PBEsol on HSE06 geometries run on diamond (C), Sb_C, charge 0, spin 1/2, about C3v symmetry, nucleus: Sb with 7 C at 1.87 to 2.58 Å, part of the defect and with the most spin (remark: the cell is far too small for this state; the isotropic part lacks core polarization; in a test radical the isotropic part was over 25% off the all-electron value) finished: isotropic ¹²¹Sb hyperfine coupling a = 40.7 MHz, axial ¹²¹Sb hyperfine coupling b (A∥ = a + 2b) = 46.1 MHz
DD-PBE0 on HSE06 geometries run on diamond cubic Si (space group Fd-3m), Sb_Si–Te_Si pair, charge 0, spin 1/2, about C3v symmetry, nucleus: Sb with 3 Si at 2.54 Å and 1 Te at 3.25 Å, part of the defect, 4.05 Å from the atom with the most spin (remark: the cell is far too small for this state; rough, as it's sensitive to the k-mesh; the isotropic part lacks core polarization) finished: isotropic ¹²¹Sb hyperfine coupling a = -8.24 MHz, axial ¹²¹Sb hyperfine coupling b (A∥ = a + 2b) = 1.74 MHz